| compound | symmetry | case | method | remark | axial ⁹¹Zr hyperfine coupling b (A∥ = a + 2b) [MHz] |
|---|---|---|---|---|---|
| monoclinic zirconium oxide | - | C-for-O substitution next to a Hf-for-Zr substitution (C_O–Hf_Zr), charge +3, spin 1/2, on the O site with 3 Zr at a mean 2.09 Å, about C1 symmetry, nucleus: Zr with 6 O at 2.06 to 2.21 Å and 1 C at 2.33 Å, 2.33 Å from the atom with the most spin | DD-PBE0 on HSE06 geometries | the isotropic part lacks core polarization | -11.9 |
| ordered Hf₀.₅Zr₀.₅O₂ | #7 | La-for-Hf substitution next to a Ti-for-Hf substitution (La_Hf–Ti_Hf), polar orthorhombic phase, Hf and Zr in alternate (001) planes, charge 0, spin 1/2, about C1 symmetry, nucleus: Zr with 7 O at 2.03 to 2.24 Å, 3.21 Å from the atom with the most spin | DD-PBE0 on HSE06 geometries | hardly checked against measurements for such a metal; a lower, rearranged state exists; the isotropic part lacks core polarization | -0.32 |